[PBEsol] Mo (space group Im-3m), substitutional S on the Mo site at the 1/2⟨111⟩ screw dislocation, dislocation with b = 1/2⟨111⟩ lying along ⟨111⟩, defect–image distance 8.1 Å along the line: distance from S to its nearest atom (in the bulk) = 2.65 Å, Löwdin charge of S (in the bulk) = -0.08 e
[r²SCAN] GaAs (space group F-43m), substitutional S on the As site at a perfect screw dislocation, Burgers vector 1/2⟨110⟩, line along ⟨110⟩, core structure: glide set, reconstructed with a double period, one defect per 16.0 Å of line: distance from S to its nearest atom (at the core, charge -1) = 2.3 Å, Löwdin charge of S (at the core, charge -1) = -0.16 e, distance of its best site from the core's centre (charge -1) = 0.9 Å, excess Voronoi volume of its best site in the clean core (charge -1) = 5.6 %
[r²SCAN] Si (space group Fd-3m), positive (interstitial-type) Frank partial with an S interstitial, Burgers vector 1/3⟨111⟩, line along ⟨110⟩, fault plane (111), core structure: 5/7 ring, with every atom fourfold, one defect per 15.4 Å of line: distance from S to its nearest atom (at the core, charge 0) = 2.11 Å, Löwdin charge of S (at the core, charge 0) = -0.26 e, distance of its best site from the core's centre (charge 0) = 2.4 Å, excess Voronoi volume of its best site in the clean core (charge 0) = 2.4 %
[r²SCAN] AlAs (space group F-43m), sulfur on an arsenic site at an antiphase domain boundary lying on (110), after in-plane rigid-body translation from the ideal configuration, in the +1 charge state: distance from S to its nearest atom (on the site nearest the fault plane) = 2.425 Å, distance from S to its nearest atom (far from the fault) = 2.475 Å
[PBEsol] Ir (space group Fm-3m), 1/2⟨110⟩ edge dislocation with an S interstitial, 1/2⟨110⟩(111) slip system, dislocation line along ⟨112⟩, one defect every 9.4 Å along the dislocation: distance from S to its nearest atom (in the bulk) = 2.16 Å, Löwdin charge of S (in the bulk) = 0.47 e
[r²SCAN] GaN (space group P63mc), substitutional S on the N site at a mixed-type threading dislocation with b = a + c, Burgers vector b = 1/3⟨11-23⟩, ξ ∥ [0001], glide plane (1-100), most stable core structure found, defect spacing of 10.4 Å along the dislocation line: distance from S to its nearest atom (in the bulk, charge +1) = 2.26 Å, Löwdin charge of S (in the bulk, charge +1) = -0.09 e
[RPBE] Co (space group P63/mmc), S_Co at a basal <a>-type edge dislocation, b = 1/3⟨11-20⟩, ξ ∥ ⟨1-100⟩, gliding on (0001), periodic images of the defect 8.7 Å apart along the line: distance from S to its nearest atom (in the bulk) = 2.51 Å, Löwdin charge of S (in the bulk) = -0.44 e, Hirshfeld moment of S (in the bulk) = 0.08 μB